Computed values

Formula, Symmetry, System, Theory, Result
tetragonal Li3AgIn4S8, "P-4, No. 81", -, r²SCAN, modulus of elasticity in shear 17 GPa; tensile modulus 45 GPa
Ge(SO4)(SeO3), P-3, (0001) surface, "HSE06, as a correction to r2SCAN+rVV10", "HSE06-calculated ionization energy (IE) 10.83 eV; EA (HSE06, most stable surface) 5.98 eV"